L12 VIr3, pressure: 2 GPa
functional: DFT-r2SCAN
compression modulus: 358 GPa

Pd2Si5GeP4 (P1, no. 1), uniaxial strain ∥ [010]: -3%
functional: PBEsol0
theoretical lowest direct bandgap: 1.949 eV

MoMn2Al5 (I4/mmm), -3% uniaxial strain along [100]
functional: DFT-r2SCAN
c: 15.63 angstrom
mass density: 5.045 g/cm3
mean nearest-neighbor separation: 2.613 angstrom
minimum first-shell distance around Al: 2.590 angstrom
maximum first-shell Al–neighbour separation r_max: 2.858 angstrom
average Poisson strain: 1.087 %

Rb2TeO2F4 (I4/m, no. 87)
functional: DFT-PBEsol
formation energy: -2.12 eV atom⁻¹